When *Al(CH3)Br2 → *Al(CH3)Br + *Br on Al3Ti(110) (Al-terminated) is calculated with RPBE//rev-vdW-DF2, the activation barrier relative to the adsorbed reactant is 0.13 eV and the transition-state energy referenced to the vapor-phase reactant is -0.86 eV.
We ran r2SCAN+rVV10 on a shorted capacitor of wurtzite Ga0.67Sc0.33N (0001) between N-ended MoN(0001) electrodes (8 cation planes thick, ordered alloy with zigzag chains of the rarer cation, NiAs-type MoN strained to fit the film, abrupt single-domain model, at the interface that the polarization points toward) (remark: not checked against measurements; an electrode reconstructed) and found that its interfacial Ga–N contact density (Ga in the film, N in the electrode) is 3.5 per nm², its minimum d(Ga–N) across the interface (film Ga, electrode N) is 1.99 angstrom, its avg. contact length, film Ga to electrode N is 1.99 angstrom, its interfacial Sc–N contact density (Sc in the film, N in the electrode) is 10.6 per nm², its minimum d(Sc–N) across the interface (film Sc, electrode N) is 2.33 angstrom and its avg. contact length, film Sc to electrode N is 2.35 angstrom.
We ran r2SCAN+rVV10 on adsorbed Pt cluster of size n = 4 on Ag(111) (lowest flat-lying form) and found that its min. d(Pt–Pt), intracluster is 2.51 angstrom, its distance to the nearest surface Ag atom is 2.64 angstrom, its qB(cluster) is -1.05 e, its net spin magnetization of the cluster by Hirshfeld partitioning is 1.0 μ_B and its adhesion energy of the cluster to the support, without cluster relaxation energy (positive = attractive) is 9.08 eV.
We ran LDA on HfO2 (polar orthorhombic Pca2₁) doped with Gd on 6.25% of the cation sublattice and charge-balanced by vacancies on 1.56% of O sites ((001) film at +2% biaxial strain, one quasi-random Hf30Gd2O63 cell, single domain, axis 1 the long one and 3 along the polarization as counted from fluorite) (remark: not checked against measurements) and found that its C44 is 86 GPa, its C55 is 74 GPa and its C66 is 108 GPa.